First-principles data

When a Ga atom (bonded to 5 O at 1.90 to 2.02 Å) in a-InGaZnO$_4$ obtained at a quenching rate of 3 K ps⁻¹ (quenched structure 8, no defects) is calculated with r2SCAN (remark: such values missed their lab check; a learned potential made the glass), the ⁷¹Ga quadrupolar coupling constant C_Q is 10.2 MHz and the EFG tensor asymmetry is 0.33.

We ran LAK on r²SCAN geometries on a Ga atom (bonded to 4 O; 2.46 Å from the defect) at an O vacancy holding two H (charge +2; as one H on metal and a hydroxyl; the missing O was bonded to 3 In and 1 Zn; nearest metals Zn at 1.9 Å, In at 2.0 Å, In at 2.3 Å, In at 2.9 Å and Zn at 3.7 Å) in amorphous In-Ga-Zn oxide (In:Ga:Zn = 1:1:2) (remark: such values missed their lab check; a learned potential made the glass; the sign means little, as η is near 1) and found that its ⁷¹Ga quadrupolar coupling constant C_Q is -15.1 MHz.

We ran LAK on r²SCAN geometries on a Ga atom (bonded to 5 O; 3.37 Å from the defect) at an O vacancy holding two H (charge 0; as two H on metals; the missing O was bonded to 3 Ga; nearest metals Ga at 1.7 Å, Ga at 1.9 Å, Ga at 2.1 Å, Ga at 2.9 Å and Ga at 3.2 Å) in Ga$_2$O$_3$ with an amorphous structure (remark: such values missed their lab check; a learned potential made the glass) and found that its ⁷¹Ga quadrupolar coupling constant C_Q is 23.8 MHz.

When a Ga atom (bonded to 4 O; 3.37 Å from the defect) at an O vacancy holding two H (charge +2; as one H on metal and a hydroxyl; the missing O was bonded to 2 Ga and 1 Zn; nearest metals Ga at 1.9 Å, Ga at 2.0 Å, Zn at 2.9 Å, Ga at 3.3 Å and Ga at 3.3 Å) in amorphous indium gallium zinc oxide with an atomic ratio of In:Ga:Zn = 1:3:2 is calculated with HSE06 on r²SCAN geometries (remark: such values missed their lab check; a learned potential made the glass), the ⁷¹Ga quadrupolar coupling constant C_Q is -13.6 MHz.